First-principles data

Formula; Space group; Case; Theory; Remark; Result
amorphous HfO2 surface with an OH density of 6.7 nm⁻²; -; full inhibitor layer of tris(dimethylamino)(methyl)silane (bound by SiMe(NMe2)3 + H* → SiC5H15N2* + C2H7N), in-plane cell area 1.19 nm², areal density of 1.7 molecules/nm²; r²SCAN+rVV10; "one patch of a glass that a learned potential made; this layer may not form"; "top of the occupied states of the slab on the absolute (vacuum) energy scale -5.00 eV; vacuum-referenced conduction band minimum (CBM) of the slab -0.86 eV"
fcc Ir; Fm-3m; V migration by the vacancy mechanism, path: the lowest for long-range travel, on Ir's site, paired with a vacancy of Ir; r2SCAN; "a rival form or path lies close; the same calculation in PBEsol missed its lab check"; "ΔV_m (> 0 if the migration barrier rises under compression) 3.2 Å³; lowest slope of migration energy vs. tensile biaxial strain in the (111) plane among hop orientations -183 meV/%; dE_m/dε for in-plane biaxial strain, (111) plane (ε > 0 in tension, max. over orientations) -86 meV/%; smallest signed change in migration barrier per unit tensile strain over all orientations, uniaxial stress along [100] -153 meV/%; max. dE_m/dε over orientations (uniaxial stress ∥ [100], tensile ε > 0) 26 meV/%"
AlN; P63mc; iron on the aluminum sublattice at a threading edge dislocation with b = 1/3⟨11-20⟩, Burgers vector 1/3⟨11-20⟩, line along [0001], glide plane (1-100), core structure: 4 ring, one defect per 10.0 Å of line; dielectric-dependent r²SCAN hybrid on r²SCAN geometries; "the same calculation in r2SCAN missed its lab check in Si; the clean core has a lower form, which was corrected for; the core shifts or is rebuilt, so it depends on the defects' spacing"; defect–dislocation binding energy at midgap E_F, q = -1 at the core and q = 0 in the bulk, positive for attraction 1.04 eV
a regular Al-O bond near the interface of amorphous Al2O3 on amorphous In3GaZn2O8; -; 0.1 Å into the amorphous In3GaZn2O8 from interface 1, total charge 0, reaction: Al-O + H2 → Al-H + H-O; r²SCAN + transition-state theory with a kT/h prefactor; "one path at one site in one model; not checked against measurements"; "lg(k_f/s⁻¹), ZPE-corrected, at 125 °C -16.4; lg(k_f/s⁻¹), ZPE-corrected, at 400 °C -4.2; base-10 logarithm of the reverse rate constant (s⁻¹) including zero-point energy at 125 °C 0.6; base-10 logarithm of the reverse rate constant (s⁻¹) including zero-point energy at 400 °C 5.9"
the reaction Al(CH3O)Cl* → AlCl* + CH3O* on Al-terminated Al3Ta(110); -; -; harmonic transition-state theory on optB88-vdW//rev-vdW-DF2; "the same calculation in rev-vdW-DF2 missed its lab check on barriers; the saddle has no imaginary mode on a rigid slab"; "log10 of the forward rate constant in s⁻¹ at 200 °C 4.4; log10 of the forward rate constant in s⁻¹ at 300 °C 5.9; log10 of the forward rate constant in s⁻¹ at 400 °C 6.9; common logarithm of the rate constant of the back reaction in s⁻¹ per site, at 300 °C and unit coverages 12.1"
gas-phase dissociative ionization e⁻ + InH2(NHtBu) → InH(NHtBu)⁺ + H + 2 e⁻; -; -; B2GP-PLYP-D3(BJ)//ωB97X-D3(BJ); not checked against measurements; minimum energy thermochemically required for the reaction at 0 K 9.12 eV
Pca2₁ Hf0.5Zr0.5O2 with an uncompensated oxygen-vacancy concentration of 1.56% of the O sublattice; -; (001) film, equibiaxial strain +2%, one SQS realization, cell contents Hf16Zr16O63; LDA; not checked against measurements; "average clamped static dielectric constant 24.8; low-frequency dielectric constant along the growth direction at constant strain 24.5; direction-averaged optical permittivity 5.58; κ along the long axis a (static, fixed strain) 21.8; κ along b (static, fixed strain) 28.0; static k value along the polar c axis at fixed strain 24.5"
W_6/θ-TaN(0001)-Ta (clean surface, Ta-terminated); -; lowest-energy structure found, unreacted with the surface; PBEsol; "the same calculation in r2SCAN+rVV10 missed its lab check; a larger cell may hold a lower, longer shape"; "E_b/n relative to isolated adatoms (positive = attractive) 0.82 eV; energy cost of splitting off one atom as an isolated adatom 1.03 eV; formation energy per metal atom (reference: bulk metal) 1.15 eV; per-atom atomisation energy of the adsorbed cluster into gas-phase atoms, leaving the clean slab 7.99 eV; energy to split into supported clusters of 4 and 2 atoms 0.67 eV; energy to split into supported clusters of 3 and 3 atoms 1.38 eV"